Calculated properties

formula	system	functional	remark	result
gaseous Rh(hfac)(C2H4)	name: (ethylene)(hexafluoroacetylacetonato)rhodium	ωB97M-V//ωB97X-D3(BJ)	-	Rh 4d character of the excess-electron orbital in the relaxed anion 86 %; Rh 5s character of the excess-electron orbital in the relaxed anion 9 %; √⟨r²⟩ of the excess-electron orbital at the anion's equilibrium structure 1.2 Å
gaseous Rh(C4H6)	name: (butadiene)rhodium	ωB97M-V//ωB97X-D3(BJ)	a ground state's spin is unsure	Rh 4d character of the excess-electron orbital in the relaxed anion 63 %; C 2p character of the excess-electron orbital in the relaxed anion 28 %; fraction of the relaxed anion's excess-electron orbital outside the occupied free-atom shells 6 %; √⟨r²⟩ of the excess-electron orbital at the anion's equilibrium structure 1.8 Å
gaseous Rh(O2CH)3	name: tris(formato)rhodium	ωB97M-V//ωB97X-D3(BJ)	-	Rh 4d character of the excess-electron orbital in the relaxed anion 82 %; O 2p character of the excess-electron orbital in the relaxed anion 15 %; √⟨r²⟩ of the excess-electron orbital at the anion's equilibrium structure 1.3 Å
gaseous RhCp(CO)	name: carbonyl(cyclopentadienyl)rhodium	ωB97M-V//ωB97X-D3(BJ)	-	Rh 4d character of the excess-electron orbital in the relaxed anion 63 %; C 2p character of the excess-electron orbital in the relaxed anion 31 %; O 2p character of the excess-electron orbital in the relaxed anion 4 %; √⟨r²⟩ of the excess-electron orbital at the anion's equilibrium structure 1.8 Å
gaseous RhMe2	name: dimethylrhodium	ωB97M-V//ωB97X-D3(BJ)	-	Rh 4d character of the excess-electron orbital in the relaxed anion 62 %; Rh 5s character of the excess-electron orbital in the relaxed anion 29 %; C 2p character of the excess-electron orbital in the relaxed anion 7 %; √⟨r²⟩ of the excess-electron orbital at the anion's equilibrium structure 1.6 Å
gaseous RhMe(CO)2	name: dicarbonyl(methyl)rhodium	ωB97M-V//ωB97X-D3(BJ)	-	Rh 4d character of the excess-electron orbital in the relaxed anion 32 %; C 2p character of the excess-electron orbital in the relaxed anion 28 %; C 2s character of the excess-electron orbital in the relaxed anion 13 %; Rh 5s character of the excess-electron orbital in the relaxed anion 10 %; O 2p character of the excess-electron orbital in the relaxed anion 7 %; fraction of the relaxed anion's excess-electron orbital outside the occupied free-atom shells 10 %
gaseous RhF2(NH2)	name: amidodifluororhodium	ωB97M-V//ωB97X-D3(BJ)	-	Rh 4d character of the excess-electron orbital in the relaxed anion 64 %; N 2p character of the excess-electron orbital in the relaxed anion 27 %; √⟨r²⟩ of the excess-electron orbital at the anion's equilibrium structure 1.4 Å
gaseous Rh(EtCp)2	name: bis(ethylcyclopentadienyl)rhodium	ωB97M-V//ωB97X-D3(BJ)	a ground state's spin is unsure	Rh 4d character of the excess-electron orbital in the relaxed anion 52 %; C 2p character of the excess-electron orbital in the relaxed anion 47 %; √⟨r²⟩ of the excess-electron orbital at the anion's equilibrium structure 2.1 Å
gaseous RhOBr2	name: dibromooxorhodium	ωB97M-V//ωB97X-D3(BJ)	-	Rh 4d character of the excess-electron orbital in the relaxed anion 45 %; Br 4p character of the excess-electron orbital in the relaxed anion 32 %; O 2p character of the excess-electron orbital in the relaxed anion 22 %; √⟨r²⟩ of the excess-electron orbital at the anion's equilibrium structure 1.9 Å
gaseous Rh(C2H4)(CO)	name: carbonyl(ethylene)rhodium	ωB97M-V//ωB97X-D3(BJ)	-	Rh 4d character of the excess-electron orbital in the relaxed anion 75 %; Rh 5s character of the excess-electron orbital in the relaxed anion 18 %; C 2p character of the excess-electron orbital in the relaxed anion 5 %; √⟨r²⟩ of the excess-electron orbital at the anion's equilibrium structure 1.4 Å
gaseous Rh(Me-amd)2	name: bis(N,N'-dimethylacetamidinato)rhodium	ωB97M-V//ωB97X-D3(BJ)	-	Rh 4d character of the excess-electron orbital in the relaxed anion 87 %; N 2p character of the excess-electron orbital in the relaxed anion 10 %; √⟨r²⟩ of the excess-electron orbital at the anion's equilibrium structure 1.3 Å
gaseous Rh(cod)	name: (1,5-cyclooctadiene)rhodium	ωB97M-V//ωB97X-D3(BJ)	a ground state's spin is unsure	Rh 4d character of the excess-electron orbital in the relaxed anion 60 %; C 2p character of the excess-electron orbital in the relaxed anion 28 %; fraction of the relaxed anion's excess-electron orbital outside the occupied free-atom shells 8 %; √⟨r²⟩ of the excess-electron orbital at the anion's equilibrium structure 1.8 Å
gaseous Rh(EtCp)(C2H4)	name: (ethylcyclopentadienyl)(ethylene)rhodium	ωB97M-V//ωB97X-D3(BJ)	-	Rh 4d character of the excess-electron orbital in the relaxed anion 57 %; C 2p character of the excess-electron orbital in the relaxed anion 33 %; Rh 5s character of the excess-electron orbital in the relaxed anion 6 %; √⟨r²⟩ of the excess-electron orbital at the anion's equilibrium structure 1.8 Å